Computed values

GGA-PBEsol predicts that NiV (P2₁/m) (+1.6% uniaxial strain along [010], other dimensions held) has a near-Fermi-level density of states (DOS, window half-width ≈ 0.2 eV) of 1.240 states/eV per atom, an average Fermi velocity of 2.464 10⁵ m/s, an energy difference ΔE with respect to the unstrained lattice of 3.648 meV per atom and a uniaxial stress σ (positive in tension) of 6.033 GPa.

r2SCAN+SOC gives PdZr₂Sb₃ (P4̄m2) a near-Fermi-level density of states (DOS, window half-width ≈ 0.2 eV) of 0.461 states/eV per atom.

rSCAN gives SnCo₂Si₂ (P3̄m1) a near-Fermi-level density of states (DOS, window half-width ≈ 0.2 eV) of 0.345 states/eV per atom.

r²SCAN gives RhMo₃ (Pm3̄n) a near-Fermi-level density of states (DOS, window half-width ≈ 0.2 eV) of 1.256 states/eV per atom.

r2SCAN+SOC gives HgRh₂Nb (I4/mmm) a near-Fermi-level density of states (DOS, window half-width ≈ 0.2 eV) of 0.410 states/eV per atom and an average Fermi velocity of 5.683 10⁵ m/s.

HISS predicts that Y3GaO (Pm-3m) has a near-Fermi-level density of states (DOS, window half-width ≈ 0.2 eV) of 0.520 states/eV per atom, a Hill shear modulus of 52.83 GPa, an isotropic Young's modulus in the Voigt–Reuss–Hill (VRH) scheme of 133.1 GPa, an elastic stiffness constant C11 of 164.9 GPa, an elastic stiffness constant C12 of 55.88 GPa and an elastic stiffness constant C44 of 51.73 GPa.

revTPSS gives ZnRh₂Ta (I4/mmm) a near-Fermi-level density of states (DOS, window half-width ≈ 0.2 eV) of 0.316 states/eV per atom and an average Fermi velocity of 6.463 10⁵ m/s.

OFR2 gives Nb₃Ta₂Ti (P4/mmm) (+3% uniaxial strain along [110], other dimensions held) a near-Fermi-level density of states (DOS, window half-width ≈ 0.2 eV) of 1.707 states/eV per atom, an energy difference ΔE with respect to the unstrained lattice of 9.694 meV per atom and a uniaxial stress σ (positive in tension) of 5.997 GPa.

DFT-LDA predicts that GaTiB (P6̄m2) (-0.5% biaxial strain in the (0001) plane) has a near-Fermi-level density of states (DOS, window half-width ≈ 0.2 eV) of 0.157 states/eV per atom, an average Fermi velocity of 3.029 10⁵ m/s, an energy difference ΔE with respect to the unstrained lattice of 0.816 meV per atom and a mean in-plane stress (negative in compression) of -2.418 GPa.

HSE gives YNiRh (P-6m2) (on the lattice of YNiCu) a near-Fermi-level density of states (DOS, window half-width ≈ 0.2 eV) of 0.123 states/eV per atom and a largest on-site spin moment of 0.076 Bohr magnetons.

DFT-LDA predicts that Ti₂ZrC (Cmmm) has a near-Fermi-level density of states (DOS, window half-width ≈ 0.2 eV) of 0.906 states/eV per atom and an average Fermi velocity of 2.817 10⁵ m/s.

GGA-PBEsol gives Al₃Au₅ (P4/mmm) a near-Fermi-level density of states (DOS, window half-width ≈ 0.2 eV) of 0.263 states/eV per atom.

WC gives Zn₂AgY (Fm3̄m) a near-Fermi-level density of states (DOS, window half-width ≈ 0.2 eV) of 0.370 states/eV per atom and an average Fermi velocity of 6.271 10⁵ m/s.

SOGGA predicts that LaBaTe₂ (R3̄m) (+2% biaxial strain in the (0001) plane) has a near-Fermi-level density of states (DOS, window half-width ≈ 0.2 eV) of 0.486 states/eV per atom, an average Fermi velocity of 5.470 10⁵ m/s, an energy difference ΔE with respect to the unstrained lattice of 4.546 meV per atom and a mean in-plane stress (negative in compression) of 1.012 GPa.

r²SCAN gives SnSi7 (P3m1) (-2.4% uniaxial strain along [1-100]) a near-Fermi-level density of states (DOS, window half-width ≈ 0.2 eV) of 0.061 states/eV per atom, an energy difference ΔE with respect to the unstrained lattice of 5.256 meV per atom and a uniaxial stress σ (positive in tension) of -3.228 GPa.

WC predicts that Ru₂MoW (Pmmm) (on the lattice of WMoPt2) has a near-Fermi-level density of states (DOS, window half-width ≈ 0.2 eV) of 1.253 states/eV per atom and an average Fermi velocity of 4.228 10⁵ m/s.